First-principles data

With HSE06 on r²SCAN geometries, we obtain for an O atom (bonded to 3 In and 1 Ga at 1.87 to 2.29 Å) in amorphous InGaZnO_x (In/Ga/Zn molar ratio 3/2/1) (quenched structure 3, no defects) (remark: such values missed their lab check; a learned potential made the glass) a ¹⁷O NMR quadrupolar coupling parameter C_Q of 2.61 MHz. Calculations on the band of the antisymmetric Si-Cl stretch of Cl bonded to Si (2 modes per cell) at the reacting site after the step O-SiMe3* + SiCl4 → O-SiCl3* + SiMe3Cl (earlier: SiMe3(NMe2) binds at O-H and loses NMe2 as HNMe2) on α-cristobalite SiO2(101) with 4.9 single silanols per nm² (1.6 nm² cell) with r²SCAN+rVV10 (remark: the product may have lower forms) yield a mean internuclear distance r of the bonds taking part in the stretch of 2.025 Å and a longitudinal interatomic force constant (Cartesian IFC) of the bond of 15.8 eV/Å². With r²SCAN+rVV10, we obtain for one NH3 molecule in glassy GeS₂ (lowest-energy interstitial site of one cell, centre 2.81 Å from the nearest pristine host atom, shortest contact with the host N···Ge 2.00 Å) (remark: not checked against measurements; a learned potential made the glass; bonds of the glass change) a solution energy (relative to the free gas, negative if bound) of -1.26 eV and a ΔZPE of dissolution of 0.13 eV. Calculations on a Ga atom (bonded to 4 O; 3.96 Å from the defect) at interstitial H (charge -1; as H on metal; nearest metals Ga at 1.6 Å, In at 2.0 Å, In at 3.3 Å, Ga at 3.4 Å and Ga at 3.5 Å) in amorphous In-Ga oxide (In:Ga = 1:5) with r²SCAN (remark: such values missed their lab check; a learned potential made the glass; usually not the lowest form at this charge) yield a ⁷¹Ga C_Q of 27.8 MHz and an asymmetry parameter η of the electric field gradient tensor of 0.42. With r²SCAN on HSE06 geometries, we obtain for Ge on Al's site next to Zr on Al's site in wurtzite AlN in P63mc (charge +1, spin 1/2, about Cs symmetry, nucleus: Al with 4 N at 1.85 to 1.90 Å, 3.2 Å from the atom with the most spin, mean of 2 alike) (remark: this charge is never the stable one; the sign means little, as η is near 1) a quadrupole coupling constant C_Q(²⁷Al) of 2.66 MHz. Calculations on a dangling O bond (O bonded to only one Al) near the amorphous Al₂O₃/single-layer MoS₂ interface (0.9 Å into the amorphous Al2O3 from interface 2, total charge 0, reaction: O-H → bare O + H on a nearby anion) with HSE06+D3(BJ) (remark: one path at one site in one model; the atom ends bonded to another, not bare; not checked against measurements) yield a reaction energy ΔE_r (E_FS − E_IS) of 3.39 eV. With RPBE//rev-vdW-DF2, we obtain for Ta(CH₃O)₄(NH₂)* → Ta(CH₃O)₄(NH)* + H* on the N-terminated ε-TaN(101̄1) surface (remark: a bond is so stretched that an adsorbate may be little more than its pieces) a forward activation barrier from the adsorbed reactant of 0.83 eV. With RPBE ΔSCF on r²SCAN+rVV10 geometries, we obtain for a C atom (bonded to 3 H and N; one of 8 alike) of intact adsorbed Ta(NMe2)5 on bare (0001)-oriented ruthenium surface (coverage 0.99 × 10¹⁴ cm⁻²) (remark: not checked against measurements; at best metastable, as a reacted form is lower) a C 1s XPS chemical shift vs. C bonded to 3 H and N in gas-phase Ta[N(CH3)2]5 (adsorbate-free surface work function added) of -0.30 eV.